Crystal	Case	Functional	Remark	Result
InGaZnO4 in the amorphous phase	O atom (bonded to 1 In, 1 Ga and 2 Zn; 3.97 Å from the defect) at interstitial H (charge -1; as a hydroxyl; nearest metals Zn at 2.3 Å, Ga at 2.4 Å, Zn at 2.6 Å, Ga at 2.7 Å and Zn at 2.7 Å)	LAK on r2SCAN geometries	such values missed their lab check; a learned potential made the glass; the structure isn't a minimum in HSE06; it may ionize in a larger cell; metals trap two of the electrons, and in HSE06 such forms are almost never as stable as charge +1; includes a lasting rearrangement of the glass; the sign means little, as η is near 1	¹⁷O C_Q -2.27 MHz
tetragonal (P42/nmc) ZrO2 with Mg on 3.12% of the cation sites and compensating vacancies on 1.56% of the O sites	clamped to the polar phase's (111) plane at 0% biaxial strain, in its own lowest orientation, one quasi-random Zr31MgO63 cell	LDA	the same calculation in r2SCAN+rVV10 missed its lab check	mean strain-clamped static permittivity, electronic plus ionic 39.7; out-of-plane static dielectric constant (constant strain, fourfold axis ~55° from the surface normal) 38.2; smallest principal component of the clamped static dielectric tensor 20.8; second-largest principal static permittivity at constant strain 48.6; largest eigenvalue of the static dielectric tensor at fixed strain 49.8
tetragonal P42/nmc ZrO2 with Tb substituting 6.25% of the cation sites and charge-compensating vacancies on 1.56% of the O sites	zero stress, one Zr30Tb2O63 special quasirandom structure (SQS)	HSE06	not checked against measurements	mean high-frequency relative permittivity 4.69
gas-phase reaction AsCl3 → AsCl2 + Cl	-	a collision-limit estimate on r2SCAN-D4//PBE0-D3(BJ)	not checked against measurements	log₁₀ of the upper-bound high-pressure-limit rate coefficient in s⁻¹ at 200 °C -17.0; log₁₀ of the upper-bound high-pressure-limit rate coefficient in s⁻¹ at 300 °C -11.1; log₁₀ of the upper-bound high-pressure-limit rate coefficient in s⁻¹ at 400 °C -6.9